Calculated properties

Compound & Space group & Case & Method & Remark & Result \\
\hline
thortveitite-type Ge2O7Sc2 & - & tungsten dopant on a scandium site (WSc), 1/8 substitution & PBE0 & - & theoretical largest spacing between adjacent energy levels near the Fermi level 3.538 eV; theoretical highest occupied to lowest unoccupied eigenvalue gap 3.054 eV; total spin magnetic moment of the cell 3 Bohr magnetons; highest spin magnetic moment among all atomic sites 2.309 Bohr magnetons \\
tetragonal CaIn2Ni2 & I4/mmm & (100)-oriented surface, film thickness 6.5 Å & DFT-HSE06 & doubtful: it includes the strain energy of another functional's geometry & surface energy γ 0.9 J/m² \\
Hf3TiS4Se4 & Cm & sheet, 1 layer & r²SCAN+D3(BJ) & - & cleavage energy 0.4 J/m² \\
Rh3ScY2 & - & (010) film, film thickness ~14 Å, {110}-oriented with respect to the parent cubic axes, Pt in place of the outermost Rh & DFT-PBEsol & - & work function φ 3.4 eV \\